[r2SCAN] (10-10)-oriented hexagonal zirconium tin silicide Zr5Sn3Si surface (P63/mcm, #193), terminated by Sn over Zr: tensile surface stress averaged over directions = 2.6 N/m